Computed values

the reaction CoH(PF3)4(g) + Al(C2H5)3(g) → CoAl(s) + 4 PF3(g) + 3 C2H4(g) + 2 H2(g) by ωB97M(2) with measured sublimation enthalpies and rev-vdW-DF2's formation energy of the solid (remark: the same calculation in ωB97M-V missed its lab check) -> ΔH_r at 298 K 5.37 eV
reaction Pt(acac)2(g) + 3 SiH2Cl2(g) → PtSi(s) + 2 CH3C(O)CHCCH2(g) + 2 SiCl2(g) + H2(g) + 2 HCl(g) + 2 H2O(g), acac: acetylacetonate by ωB97M(2) with measured sublimation enthalpies and rev-vdW-DF2's formation energy of the solid (remark: the same calculation in ωB97M-V missed its lab check) -> ΔH_r at 298 K 5.16 eV
reaction MoI4(g) → Mo(s) + 4 I(g) by ωB97M-V with measured sublimation enthalpies (remark: this method missed its lab check) -> ΔH_r at 298 K 3.81 eV
the reaction Ru(EtCp)(dmpd)(g) + 6 HCHO(g) → Ru(s) + 7 C2H2(g) + 6 CO(g) + 9 H2(g), dmpd: 2,4-dimethylpentadienyl by ωB97M-V with measured sublimation enthalpies (remark: this method missed its lab check) -> ΔH_r at 298 K 15.73 eV